When GaTeI (phase not stated) is measured, the density is 4.75 g/cm³. Calculations on GaTeI (Pnnm) with r2SCAN+rVV10 yield a D_calc of 5.18 g/cm³, an E_compound − E_competing phases of -29 meV per atom and an E_coh of 2.81 eV/atom. Experimentally, RbAuO2 (Cmcm) has a density of 6.2 g/cm³ (KCuO2 type, X-ray diffraction). With r2SCAN meta-GGA, we obtain for RbAuO2 (Cmcm) a D_calc of 6.03 g/cm³, an E_compound − E_competing phases of -116 meV per atom and an E_coh of 3.35 eV/atom. In experiments on CaGaN (phase not stated), the density is 4.29 g/cm³ (tetragonal). With r2SCAN+rVV10, we obtain for CaGaN (P4/nmm) a D_calc of 4.37 g/cm³, an E_compound − E_competing phases of -9 meV per atom, an E_coh of 4.25 eV/atom and a DOS at EF of 0.14 per eV per atom. With rev-vdW-DF2, we obtain for Sc3C2Cl (P-3m1) a D_calc of 3.63 g/cm³ and an E_compound − E_competing phases of -55 meV per atom.